First-principles data

r²SCAN+rVV10 gives tetragonal (P42/nmc) HfO2 with Ga on 9.38% of the cation sites and V on 9.38% of the cation sites (stress-free, one quasi-random Hf26Ga3V3O64 cell) (remark: not checked against measurements; the tetragonal cell is distorted, and is tetragonal only on average) a mean optical permittivity of 4.89.

DFT (PBEsol) gives P21/c-phase Hf₀.₅Zr₀.₅O₂ with 3.12% of cation sites Al, 3.12% of cation sites Gd and 1.56% of O sites vacant to compensate charge (stress-free, one quasi-random Hf15Zr15AlGdO63 cell) (remark: not checked against measurements) a mean optical permittivity of 5.05.

HSE06 hybrid DFT predicts that polar orthorhombic Hf₀.₅Zr₀.₅O₂ (space group Pca2_1) with 6.25% of the cations replaced by Sc and 3.12% of the anions replaced by Cl (stress-free, one quasi-random Hf15Zr15Sc2O62Cl2 cell) (remark: not checked against measurements) has a mean optical permittivity of 4.57.

HSE06 hybrid DFT gives La-doped m-Hf₀.₂₅Zr₀.₇₅O₂ (P21/c), 6.25 cat% La, with 1.56% compensating O vacancies (stress-free, one quasi-random Zr23Hf7La2O63 cell) (remark: not checked against measurements) a mean optical permittivity of 4.43.

r²SCAN+rVV10 predicts that polar Pca2₁ HfO₂ with cation-site fractions of 3.12% Ba and 3.12% W (stress-free, one quasi-random Hf30BaWO64 cell) (remark: not checked against measurements) has a mean optical permittivity of 4.80.

HSE06 hybrid DFT predicts that monoclinic P21/c HfO₂ co-doped with Si (3.12%) and Ce (3.12%) on the cation sublattice (stress-free, one quasi-random Hf30SiCeO64 cell) (remark: not checked against measurements) has a mean optical permittivity of 4.27.

r2SCAN meta-GGA predicts that P42/nmc tetragonal ZrO₂ containing 6.25% barium and 12.5% tantalum on the metal sites (stress-free, one quasi-random Zr26Ta4Ba2O64 cell) (remark: not checked against measurements; the tetragonal cell is distorted, and is tetragonal only on average) has a mean optical permittivity of 5.09.

HSE06 hybrid DFT predicts that polar Pca2₁ HfO₂ with cation-site fractions of 6.25% Y and 6.25% V (stress-free, one quasi-random Hf28Y2V2O64 cell) (remark: not checked against measurements) has a mean optical permittivity of 4.49.

r²SCAN+rVV10 gives tetragonal P42/nmc ZrO₂ co-doped with Y on 3.12% of cation sites and H on 1.56% of anion sites (stress-free, one quasi-random Zr31YO63H cell) (remark: not checked against measurements) a mean optical permittivity of 5.09.

r2SCAN meta-GGA gives tetragonal P42/nmc Hf₀.₇₅Zr₀.₂₅O₂ with Ca substituting 6.25% of the cation sites and charge-compensating vacancies on 3.12% of the O sites (stress-free, one quasi-random Hf23Zr7Ca2O62 cell) (remark: not checked against measurements; the tetragonal cell is distorted, and is tetragonal only on average) a mean optical permittivity of 4.68.

r2SCAN meta-GGA predicts that P42/nmc tetragonal Hf₀.₅Zr₀.₅O₂ containing 6.25% gallium and 6.25% phosphorus on the metal sites (stress-free, one quasi-random Hf14Zr14Ga2P2O64 cell) (remark: not checked against measurements; the tetragonal cell is distorted, and is tetragonal only on average) has a mean optical permittivity of 4.69.

DFT (PBEsol) predicts that tetragonal P42/nmc Hf₀.₂₅Zr₀.₇₅O₂ with Sr substituting 6.25% of the cation sites and charge-compensating vacancies on 3.12% of the O sites (stress-free, one quasi-random Zr23Hf7Sr2O62 cell) (remark: not checked against measurements; the tetragonal cell is distorted, and is tetragonal only on average; nearer to cubic than to tetragonal) has a mean optical permittivity of 5.34.

DFT (PBEsol) gives P42/nmc tetragonal Hf₀.₅Zr₀.₅O₂ containing 6.25% magnesium and 12.5% tantalum on the metal sites (stress-free, one quasi-random Hf13Zr13Ta4Mg2O64 cell) (remark: not checked against measurements; the tetragonal cell is distorted, and is tetragonal only on average) a mean optical permittivity of 5.36.

DFT (PBEsol) predicts that Ba-doped polar orthorhombic Hf₀.₇₅Zr₀.₂₅O₂ (Pca2₁) with Ba on 6.25% of cation sites and charge-compensating vacancies on 3.12% of O sites (stress-free, one quasi-random Hf23Zr7Ba2O62 cell) (remark: not checked against measurements) has a mean optical permittivity of 5.16.

HSE06 hybrid DFT gives monoclinic P21/c HfO₂ co-doped with Si (6.25%) and Ti (6.25%) on the cation sublattice (stress-free, one quasi-random Hf28Si2Ti2O64 cell) (remark: not checked against measurements; the monoclinic phase is strongly distorted; a more distorted form of the stress-free monoclinic phase is lower) a mean optical permittivity of 4.27.

HSE06 hybrid DFT predicts that monoclinic P21/c ZrO₂ co-doped with Mg (6.25%) and Mo (6.25%) on the cation sublattice (stress-free, one quasi-random Zr28Mg2Mo2O64 cell) (remark: not checked against measurements) has a mean optical permittivity of 4.60.

DFT-LDA predicts that P21/c-phase HfO₂ with 6.25% of cation sites Al, 6.25% of cation sites Gd and 3.12% of O sites vacant to compensate charge (stress-free, one quasi-random Hf28Al2Gd2O62 cell) (remark: not checked against measurements) has a mean optical permittivity of 4.79.

DFT (PBEsol) predicts that cation-anion co-doped m-ZrO₂ (P21/c), Al on 6.25% of cation sites, Cl on 3.12% of anion sites (stress-free, one quasi-random Zr30Al2O62Cl2 cell) (remark: not checked against measurements) has a mean optical permittivity of 5.21.

DFT (PBEsol) gives HfO₂ in the monoclinic P21/c phase, anion-doped with S on 6.25% of anion sites (stress-free, Hf32O60S4 cell) (remark: not checked against measurements) a mean optical permittivity of 5.47.

DFT-LDA predicts that HfO₂ in the monoclinic P21/c phase, anion-doped with Se on 1.56% of anion sites (stress-free, Hf32O63Se cell) (remark: not checked against measurements) has a mean optical permittivity of 5.16.

DFT-LDA gives monoclinic P21/c HfO₂ co-doped with Ba (6.25%) and Ta (12.5%) on the cation sublattice (stress-free, one quasi-random Hf26Ta4Ba2O64 cell) (remark: not checked against measurements) a mean optical permittivity of 5.13.

DFT (PBEsol) gives tetragonal (P42/nmc) ZrO2 with Zn on 6.25% of the cation sites and W on 6.25% of the cation sites (stress-free, one quasi-random Zr28Zn2W2O64 cell) (remark: not checked against measurements; the tetragonal cell is distorted, and is tetragonal only on average) a mean optical permittivity of 5.60.

r²SCAN+rVV10 gives P42/nmc-phase HfO₂ with 12.5% Y and 6.25% Ge cation substitution, compensated by vacancies on 3.12% of the O sites (stress-free, one quasi-random Hf26Y4Ge2O62 cell) (remark: not checked against measurements; the tetragonal cell is distorted, and is tetragonal only on average) a mean optical permittivity of 4.58.

r²SCAN+rVV10 gives polar orthorhombic (Pca21) HfO₂ with La on 12.5% of the cation sites and compensating vacancies on 3.12% of the O sites, with the dopants filling adjacent cation planes in turn, normal to the polar phase's b axis (stress-free, Hf28La4O62 cell) (remark: not checked against measurements) a mean optical permittivity of 4.67.

r²SCAN+rVV10 predicts that vacancy-compensated, anion-doped Pca2₁ ZrO₂ with C on 3.12% of anion sites and 3.12% of O sites empty (stress-free, Zr32C2O60 cell) (remark: not checked against measurements) has a mean optical permittivity of 5.33.

r²SCAN+rVV10 gives polar orthorhombic (Pca21) ZrO2 with Sr on 3.12% of the cation sites and Nb on 6.25% of the cation sites (stress-free, one quasi-random Zr29Nb2SrO64 cell) (remark: not checked against measurements) a mean optical permittivity of 5.12.

HSE06 hybrid DFT gives tetragonal (P42/nmc) Hf0.75Zr0.25O2 with Si on 6.25% of the cation sites (stress-free, one quasi-random Hf23Zr7Si2O64 cell) (remark: not checked against measurements; the tetragonal cell is distorted, and is tetragonal only on average; the cell is held, and may deform if free) a mean optical permittivity of 4.42.

r2SCAN meta-GGA predicts that tetragonal P42/nmc Hf₀.₇₅Zr₀.₂₅O₂ with Mg substituting 3.12% of the cation sites and charge-compensating vacancies on 1.56% of the O sites (stress-free, one quasi-random Hf23Zr8MgO63 cell) (remark: not checked against measurements) has a mean optical permittivity of 4.75.

DFT (PBEsol) predicts that tetragonal P42/nmc Hf₀.₅Zr₀.₅O₂ co-doped with La on 6.25% of cation sites and Cl on 3.12% of anion sites (stress-free, one quasi-random Hf15Zr15La2O62Cl2 cell) (remark: not checked against measurements; the tetragonal cell is distorted, and is tetragonal only on average) has a mean optical permittivity of 5.32.

r2SCAN meta-GGA gives Pca21-phase Hf₀.₅Zr₀.₅O₂ doped with 12.5% La and 6.25% Ti (cation-site basis) and containing 3.12% compensating O vacancies (O-site basis) (stress-free, one quasi-random Hf13Zr13La4Ti2O62 cell) (remark: not checked against measurements) a mean optical permittivity of 4.83.

DFT (PBEsol) predicts that cation-anion co-doped m-HfO₂ (P21/c), V on 12.5% of cation sites, N on 6.25% of anion sites (stress-free, one quasi-random Hf28V4O60N4 cell) (remark: not checked against measurements) has a mean optical permittivity of 5.49.

HSE06 hybrid DFT gives tetragonal P42/nmc ZrO₂ co-doped with V on 3.12% of cation sites and N on 1.56% of anion sites (stress-free, one quasi-random Zr31VO63N cell) (remark: not checked against measurements) a mean optical permittivity of 4.81.